DFT results

Calculations on NaLiS2 [P63/mmc] (+3% biaxial strain in the (0001) plane) with WC yield a mean electron mass of 0.41 electron masses.
Calculations on InGaAl3As5 [R3m] (+0.75% biaxial strain in the (0001) plane) with DFT (PBE) yield a mean electron mass of 0.04 electron masses.
Calculations on MgZnO2 [R3m] with AM05 yield a mean electron mass of 0.24 electron masses.
With PBE+D3(BJ), we obtain for In<sub>3</sub>GaSe<sub>4</sub> [P3m1] (+2% biaxial strain in the (10-10) plane, other dimensions held) (remark: doubtful: the gap is so narrow that the bands may be inverted) a mean electron mass of 0.07 electron masses.
With r2SCAN meta-GGA, we obtain for CaGaGeH [P3m1] (+1% biaxial strain in the (0001) plane) a mean electron mass of 0.27 electron masses.
Calculations on HfZr<sub>2</sub>TiO<sub>8</sub> [P-42m] with DFT (PBEsol) (remark: doubtful) yield a mean electron mass of 2.48 electron masses.
With DFT (PBEsol), we obtain for LaBiAl<sub>2</sub>O<sub>6</sub> [P-3m1] a mean electron mass of 0.45 electron masses.
Calculations on Ca2ZrTiO6 [Amm2] with DFT (PBE) (remark: doubtful) yield a mean electron mass of 1.02 electron masses.
With DFT (PBEsol), we obtain for Ca6As2Cl3Br3 [Pmmm] (-1.5% biaxial strain in the (001) plane) a mean electron mass of 0.37 electron masses.
With DFT (PBE), we obtain for CaCdSSe [Pmm2] a mean electron mass of 0.23 electron masses.
With PBEsol+SOC, we obtain for RbCl [Pm-3m] (+1% biaxial strain in the (110) plane) a mean electron mass of 0.36 electron masses. When unstrained RbCl (rock salt, Fm-3m) is measured, the electron mass is 1.04 m_e (polaron mass).
Calculations on a freestanding sheet of GaSe (on the lattice of GaTe) with DFT (PBE) yield a mean electron mass of 0.14 electron masses.
With GLLB-SC, we obtain for a freestanding sheet of GeP (-1.2% biaxial strain in its plane) (remark: doubtful) a mean electron mass of 0.29 electron masses.
Calculations on AlBP<sub>2</sub> [Pm] (-1% uniaxial strain along [001]) with DFT (PBE) (remark: doubtful) yield a mean electron mass of 0.39 electron masses.
With DFT (PBEsol), we obtain for Sc<sub>3</sub>Ga<sub>2</sub>N<sub>5</sub> [C2/m] a mean electron mass of 0.40 electron masses.
Calculations on TaSbO<sub>5</sub> [Amm2] (-2.4% uniaxial strain along [010], other dimensions held) with DFT (PBEsol) yield a mean electron mass of 0.49 electron masses.
With DFT (PBE), we obtain for ScTaO<sub>4</sub> [P-4m2] a mean electron mass of 0.65 electron masses.
Calculations on montroydite (HgO) [Pnma] (+0.75% shear strain between [001] and [100]) with PBEsol+D3(BJ) (remark: doubtful) yield a mean electron mass of 1.31 electron masses.
With DFT-LDA, we obtain for SnGe<sub>3</sub>O<sub>4</sub> [Pm] a mean electron mass of 0.61 electron masses.
With rev-vdW-DF2, we obtain for BaSrHf₂O₆ [#123] (-2.4% uniaxial strain along [001]) a mean electron mass of 0.45 electron masses.
With DFT (PBE), we obtain for CdCoTe2 [P-4m2] (remark: doubtful) a mean electron mass of 1.59 electron masses.
Calculations on ScTlS<sub>2</sub> [P6<sub>3</sub>/mmc] (+5.4% shear strain between [0001] and [1-100]) with LAK yield a mean electron mass of 1.43 electron masses.
With DFT (PBE), we obtain for InGa<sub>3</sub>N<sub>4</sub> [Cm] (-1% biaxial strain in the (100) plane) a mean electron mass of 0.11 electron masses.
Calculations on a sheet of InGaSe2 with DFT (PBEsol) yield a mean electron mass of 0.15 electron masses.
Calculations on wurtzite GaP [P63mc] (-1.5% biaxial strain in the (0001) plane) with PBE+D4 yield a mean electron mass of 0.32 electron masses. In the lab, unstrained GaP (F-43m) shows an electron mass of 0.254 m_e.
With DFT (PBE), we obtain for CsK<sub>3</sub>Cl<sub>4</sub> [R-3m] (-1.6% uniaxial strain along [11-20]) a mean electron mass of 0.45 electron masses.
Calculations on SnGe4SeTe4 [Cm] (+1% biaxial strain in the (010) plane) with r2SCAN meta-GGA (remark: doubtful) yield a mean electron mass of 0.24 electron masses.
With DFT (PBEsol), we obtain for GaAl<sub>2</sub>B<sub>3</sub>N<sub>6</sub> [Cm] (-1.5% uniaxial strain along [100]) a mean electron mass of 0.60 electron masses.
With DFT-LDA, we obtain for 1T-HfS<sub>2</sub> [P-3m1] a mean electron mass of 0.52 electron masses.
With DFT (PBE), we obtain for GeSi<sub>4</sub>C<sub>5</sub> [I-4m2] (+0.8% biaxial strain in the (001) plane) a mean electron mass of 0.34 electron masses.
With mBJ, we obtain for LiAlTe2 [R-3m] a mean electron mass of 0.33 electron masses.
With DFT (PBEsol), we obtain for ScPb<sub>2</sub>NbO<sub>6</sub> [Amm2] (-1.5% biaxial strain in the (100) plane) (remark: doubtful) a mean electron mass of 1.00 electron masses.